Computed values

- monoclinic La6As3P (Cm), uniaxially strained by +0.5% along [100]: AM05 calculated electronic band gap 0.00 eV
- In4BP4Bi (Imm2): LDA formation energy 0.08 eV/atom
- TlRbSe (F-43m): SevenNet-0 (machine-learned potential) C11 29.73 GPa, C12 13.67 GPa, C44 -3.51 GPa
- MgYTeSe (Cm): PBEsol DOS within ~0.4 eV of EF 0.467 states/eV per atom, largest normal-mode wavenumber at the simulation cell's Brillouin-zone center 221.5 cm-1
- Ga2SiTe (I-42d): PBEsol bulk modulus 56 GPa
- tetragonal Ga6P3As2Sb (P-4m2): r²SCAN (remark: without LO-TO splitting) highest phonon wavenumber at q = 0 (without LO–TO splitting) 364 cm-1
- orthorhombic Al6PAs5 (C222): r²SCAN lattice constant a 5.642 Å, b 16.92 Å, c lattice constant 5.642 Å, mass density 3.499 g/cm3, average nearest-neighbor distance ⟨dNN⟩ 2.426 Å, minimum first-shell coordination distance d_min of Al 2.391 Å
- tetragonal Hf4SiP (I422): r²SCAN c-axis resistivity–mean free path product 9.708 10⁻¹⁶ Ω m²
- hexagonal intermetallic HfAuAl (P-6m2): optPBE-vdW DOS within ~0.2 eV of EF 0.514 states/eV per atom, mean magnitude of the group velocity on the Fermi surface 4.863 10⁵ m/s, energy per atom referenced to the F-43m structure -21.54 meV/atom
- monoclinic intermetallic Mg2RhAl2In (C2/m): BEEF-vdW formation energy -0.27 eV/atom
- trigonal hafnium niobium aluminum carbide (Hf3NbAl2C2) (P3m1): r²SCAN+SOC calculated electronic band gap 0.00 eV
- ThCr2Si2-type SrRh2As2: vdW-DF3-opt1 volume 19.6 Å3/atom